DFT results

Pnma LaGaO3(100)/Pm-3m SrTiO3(110) junction by r²SCAN+rVV10 (remark: this method missed its lab check) => valence band offset ΔEv (positive if lower in SrTiO3) -0.22 eV, conduction band offset ΔEc (positive if lower in SrTiO3) 1.98 eV
Fd-3m CoAl2O4(100)/Fm-3m LiF(100) interface by r²SCAN+rVV10 => work of separation W_sep 0.78 J/m2, shortest nearest-neighbour distance across the interface 1.76 Å, potential step due to the interface dipole 0.73 eV
1L-MoS2 supported on In(001) by r²SCAN+rVV10 with HSE06 band edges (remark: this method failed a lab check: a barrier's change between two contacts, against spectra) => Ec − EF at the interface 0.357 eV, EF − Ev at the interface 1.721 eV
crystalline Hf3TaC4/a-Al2O3, with 4.5 interfacial O atoms per nm² by r²SCAN with HSE06 band edges (remark: a learned potential made the glass; doubtful) => EF − Ev at the interface 4.551 eV
Immm Rb2PtS2(011) covered by P63/mmc NiAs(10-11) by r²SCAN+rVV10 with HSE06 band edges (remark: this method failed a lab check: a barrier's change between two metals on one substrate) => Ec − EF at the interface 1.30 eV, EF − Ev at the interface 1.11 eV
PdSn4 on 3C-SiC(001) by DFT (r2SCAN) => interfacial energy 1.31 J/m2
crystalline Ti3WN4 on amorphous HfO2 by r²SCAN with HSE06 band edges (remark: a learned potential made the glass; doubtful) => EF − Ev at the interface 4.348 eV
Pm-3n V3Sb(100) on R-3m Cs2O(0001) by r²SCAN+rVV10 with HSE06 band edges (remark: this method failed a lab check: a barrier's change between two metals on one substrate) => Ec − EF at the interface 1.69 eV, EF − Ev at the interface 0.58 eV
tin replacing germanium or silicon at the interface of PtSi(110) on Si0.5Ge0.5(111), impurity sheet density 1.25×10¹⁴ cm⁻² by DFT (r2SCAN) (remark: an idealized interface; this method failed its lab check) => interfacial segregation energy relative to bulk Si0.5Ge0.5 -0.40 eV, interfacial segregation energy relative to bulk PtSi -0.76 eV, impurity transfer energy from bulk Si0.5Ge0.5 to bulk PtSi 0.36 eV
I4/mmm WSi2(001)/I4/mmm Sr3Ti2O7(001) interface by r²SCAN+rVV10 => shortest nearest-neighbour distance across the interface 1.65 Å, potential step due to the interface dipole 3.23 eV
Hf(0001) coating on Sn-ended SrSnO3(010) by r²SCAN+rVV10 (remark: the interface didn't stay intact) => equilibrium interfacial distance d0 -0.44 Å
Te in place of Ge or Si at the interface of Si0.75Ge0.25 on Si(001), 0.84×10¹⁴ per cm² by DFT (r2SCAN) (remark: the alloy is an ordered stand-in) => E_seg (from bulk Si) 0.00 eV, interfacial segregation energy relative to bulk Si0.75Ge0.25 0.10 eV
P-1 CaGe2O5(10-1)/Pca21 HfO2(100) junction by r²SCAN+rVV10 with HSE06 band edges => valence band offset ΔEv (positive if lower in HfO2) -0.24 eV, conduction band offset ΔEc (positive if lower in HfO2) -1.61 eV
Hf2Si on ZnO(000-1) by DFT (r2SCAN) => interfacial energy -2.50 J/m2
Er5Si3/Si(001) Schottky junction, with segregated Ba by r²SCAN with HSE06 band edges (remark: this method failed its lab check; 4f levels left out) => Ec − EF at the interface 0.39 eV, EF − Ev at the interface 0.73 eV
PbTiO3/BaTiO3, coherently strained to (001)-oriented BaTiO3 by a dielectric-dependent hybrid + spin-orbit coupling => valence band offset ΔEv (positive if lower in BaTiO3) 0.905 eV, calculated bandgap of PbTiO3 2.360 eV, calculated bandgap of BaTiO3 3.187 eV
C2/m As2Te3(001)/P42/mnm GeO2(100) interface by r²SCAN+rVV10 => work of separation W_sep 0.23 J/m2, shortest nearest-neighbour distance across the interface 2.96 Å, potential step due to the interface dipole -0.70 eV
crystalline NbTaN2/a-HfO2, with 7 interfacial O atoms per nm² by DFT (r2SCAN) (remark: a learned potential made the glass) => vacuum WF of the gate electrode with the dielectric removed 6.528 eV
R-3m Ti8C5(01-12)/P63/mmc Ru2B3(10-10) interface by r²SCAN+rVV10 => work of separation W_sep 4.84 J/m2, shortest nearest-neighbour distance across the interface 1.48 Å, work function difference (Ti8C5 minus Ru2B3) -1.28 eV
amorphous In0.6Si0.4O1.7 on GaN by DFT (r2SCAN) (remark: a learned potential made the glass) => density of the dielectric 4.843 g cm⁻³, gate dielectric optical permittivity ε_opt 3.234
I41/amd Sn(101)/Ia-3 Dy2O3(110) interface by r²SCAN+rVV10 => shortest nearest-neighbour distance across the interface 2.16 Å, potential step due to the interface dipole 1.93 eV
Pt3Sn(111) coating on rutile-type TiO2(101) by r²SCAN+rVV10 => equilibrium interfacial distance d0 2.19 Å
ZnS1−xSex (x = 0.9375)/AlAs, coherently strained to (110)-oriented GaAs by HSE06 + spin-orbit coupling (remark: this method failed a lab check: barrier for electrons) => conduction band offset ΔEc (positive if lower in ZnS0.0625Se0.9375) 0.182 eV
Cmcm SrSn(010)/Fm-3m Na2S(111) interface by r²SCAN+rVV10 => shortest nearest-neighbour distance across the interface 3.12 Å, potential step due to the interface dipole 0.97 eV